{"formula": "C₁₂H₉N₅PtS₂", "sg": "P1̄", "xc": "r²SCAN+rVV10", "electrons per atom (filled shells, Pt 5d)": 8.6, "band centre from the valence band top (filled shells, Pt 5d) [eV]": -2.17, "electrons per atom (filled shells, C 2p)": 2.5, "band centre from the valence band top (filled shells, C 2p) [eV]": -5.17, "electrons per atom (filled shells, N 2p)": 3.5, "band centre from the valence band top (filled shells, N 2p) [eV]": -4.63}
{"formula": "C13H18N6O", "sg": "P-1", "xc": "r²SCAN+rVV10", "energy above hull [meV/atom]": 214, "cohesive energy [eV/atom]": 4.66, "density [g/cm³]": 1.41}
{"formula": "CaZn2(O2)(PO4)2", "sg": "Pbcn", "xc": "r²SCAN shifted to the HSE06 gap", "onset of direct absorption at 1 per μm [eV]": 3.45, "computed onset above band gap [eV]": 0.02, "onset of direct absorption at 10 per μm [eV]": 7.81, "direct absorption at 589 nm [per μm]": 0.00, "efficiency of an ideal solar cell 0.5 μm thick by direct absorption [%]": 1.2}
{"formula": "NpY₆O₁₂", "sg": "R3̄", "xc": "r²SCAN+U", "net moment [μB per atom]": 0.05}